compound & symmetry & method & remark & energy of mixing from PbTiO3 and PbZrO3 in the P4mm structure [meV/atom] \\
\hline
Pb2ZrTiO6 & I4mm & PET-OMat-S (machine-learned potential) & doubtful: the cell and its end members may not have kept one structure & 11.02 \\